DFT results

crystal	system	theory	remark	result
monoclinic HfO2	Os dopant on a Hf site (Os_{Hf}), total magnetic moment 1 μB for q = -3 and 0 μB for q = -4, metastable configuration at q = -3	DD-r2SCAN	one charge is never the lowest (negative U); such values missed their lab check	PL FWHM (0 K, electron capture, initial charge -3) 0.50 eV
β-Si3N4	Ir in an interstitial position (Ir_{i}), total magnetic moment 1 μB for q = -2 and 0 μB for q = -3, metastable configuration at q = -2	HISS	one charge is never the lowest (negative U); such values missed their lab check	PL FWHM (0 K, electron capture, initial charge -2) 0.55 eV